{"formula": "Ge2H6O2S", "sg": "Cmcm", "case": "-0.75% [010] uniaxial strain", "xc": "HSE06+D3", "longest distance from Ge to its first shell of neighbours [Å]": 1.518}
{"formula": "PbGe2Si5", "sg": "Pmm2", "case": "8 GPa", "xc": "r2SCAN", "longest distance from Ge to its first shell of neighbours [Å]": 2.357, "change in volume [%]": -8.270}
{"formula": "SnSc6GeS4", "sg": "C2/m", "case": "-1% [010] uniaxial strain", "xc": "r2SCAN", "longest distance from Ge to its first shell of neighbours [Å]": 2.753, "mean transverse strain [%]": 0.283}
{"formula": "Ge2Si2C", "sg": "Imm2", "case": "4 GPa", "xc": "r2SCAN", "longest distance from Ge to its first shell of neighbours [Å]": 2.350, "change in volume [%]": -3.342}
{"formula": "zirconium platinum germanide ZrPtGe", "sg": "Pnma", "case": "+0.5% (001) biaxial strain", "xc": "r2SCAN", "longest distance from Ge to its first shell of neighbours [Å]": 2.907, "strain normal to the (001) plane [%]": -0.370}
{"formula": "Zr3Ni4Ge4", "sg": "Immm", "xc": "r2SCAN", "longest distance from Ge to its first shell of neighbours [Å]": 2.875}
{"formula": "SnGeSSe", "sg": "P2_1/m", "case": "-1% (001) biaxial strain", "xc": "r2SCAN+rVV10", "longest distance from Ge to its first shell of neighbours [Å]": 2.577, "strain normal to the (001) plane [%]": 0.510}
{"formula": "ZrAl4GeS10", "sg": "Amm2", "case": "-1% (100) biaxial strain", "xc": "r2SCAN", "longest distance from Ge to its first shell of neighbours [Å]": 2.575, "strain normal to the (100) plane [%]": 0.837}
{"formula": "nickel iridium germanide NiIrGe2", "sg": "P2_1/c", "case": "-1.5% (001) biaxial strain", "xc": "r2SCAN", "longest distance from Ge to its first shell of neighbours [Å]": 2.961, "strain normal to the (001) plane [%]": 1.315}
{"formula": "Cu2GeTe3", "sg": "Imm2", "xc": "r2SCAN", "longest distance from Ge to its first shell of neighbours [Å]": 2.711}
{"formula": "rhodium germanide Rh5Ge", "sg": "C2/m", "case": "9 GPa", "xc": "r2SCAN", "longest distance from Ge to its first shell of neighbours [Å]": 2.679, "change in volume [%]": -3.182}
{"formula": "Hf3GeO", "sg": "Cmcm", "case": "-2.4% [100] uniaxial strain", "xc": "r2SCAN", "longest distance from Ge to its first shell of neighbours [Å]": 2.810, "mean transverse strain [%]": 0.826}
{"formula": "InGeS3", "sg": "C2/m", "case": "0.5 GPa", "xc": "r2SCAN+D3(BJ)", "longest distance from Ge to its first shell of neighbours [Å]": 2.263, "change in volume [%]": -1.572}
{"formula": "iridium germanide IrGe", "sg": "Pnma", "case": "9 GPa", "xc": "r2SCAN", "longest distance from Ge to its first shell of neighbours [Å]": 2.554, "change in volume [%]": -4.633}
{"formula": "Ge6Se5Te", "sg": "C2/m", "xc": "r2SCAN", "remark": "doubtful", "longest distance from Ge to its first shell of neighbours [Å]": 3.260}
{"formula": "orthorhombic zinc germanium dinitride", "sg": "Pna2_1", "case": "+1% [001] uniaxial strain", "xc": "r2SCAN", "longest distance from Ge to its first shell of neighbours [Å]": 1.874, "mean transverse strain [%]": -0.211}